Calculated properties

Task: estimate the HSE06 on r2SCAN geometries result for 90° Shockley partial dislocation with an Zr interstitial in Si (silicon) [Fd-3m] (Burgers vector 1/6⟨112⟩, line along ⟨110⟩, glide plane (111), core structure: glide set, with the double-period reconstruction, one defect per 15.4 Å of line) (remark: not checked against measurements).
Answer: ε(+1/0) − E$_{VBM}$ in the bulk 0.95 eV and ε(0/-1) − E$_{VBM}$ in the bulk 1.07 eV

Task: estimate the r2SCAN result for Ni on Si's site at the Si core of the Frank partial of vacancy type in SiC [P63mc] (4H polytype, Burgers vector 1/4[0001], line along ⟨11-20⟩, fault plane (0001), lowest core structure found, one defect per 12.3 Å of line) (remark: not checked against measurements).
Answer: core-site defect level (0/-1) above bulk E$_v$ 1.18 eV, ε(+1/0) − E$_{VBM}$ in the bulk 0.33 eV, ε(0/-1) − E$_{VBM}$ in the bulk 0.76 eV and ε(-1/-2) − E$_{VBM}$ in the bulk 2.13 eV